- InGaZnO₄ (amorphous, quench rate = 270 K/ps), O atom (bonded to 2 In and 1 Ga; 3.10 Å from the defect) at an O vacancy (charge 0; the missing O was bonded to 1 In, 1 Ga and 2 Zn; nearest metals Zn at 1.7 Å, Zn at 1.7 Å, Ga at 1.7 Å, In at 2.4 Å and In at 3.4 Å): DFT (r2SCAN) (remark: not checked against measurements; a learned potential made the glass; includes a lasting rearrangement of the glass; with the core hole its sign may differ) initial-state O 1s binding-energy shift (relative to its element's mean in the defect-free film) -0.22 eV, initial-state O 1s binding-energy shift (relative to the same atom without the defect) -0.19 eV